Ba2Pt8As (barium platinum arsenide) in Cm, monoclinic, La substituting for Ba, 1 in every 6 substituted / r²SCAN / lattice constant a 5.584 Å / length of lattice vector b 18.18 Å / cell parameter along the c axis 4.273 Å / average of the 17 shortest interatomic distances from the doping site 3.363 Å / ΔV/V (per-atom volumes) -0.566 %
HgMgTe2 in R3m / r²SCAN / lattice constant a 4.624 Å / cell parameter along the c axis 22.43 Å / density ρ 5.758 g/cc / mean nearest-neighbour distance 2.812 Å / minimum nearest-neighbour distance 2.799 Å
BaAuZn2Si (barium gold zinc silicide) in I4mm, tetragonal, Cd substituting for Zn, 1 in every 10 substituted / r²SCAN / lattice constant a 4.444 Å / cell parameter along the c axis 11.00 Å / average of the 4 shortest interatomic distances from the doping site 2.751 Å / ΔV/V (per-atom volumes) 1.466 %
NbCrTe5 (niobium chromium telluride) in P2_1/m, monoclinic / PBEsol / lattice constant a 9.799 Å / length of lattice vector b 3.702 Å / cell parameter along the c axis 11.17 Å / density ρ 7.116 g/cc / mean nearest-neighbour distance 2.735 Å / conventional unit cell angle β 115.6 °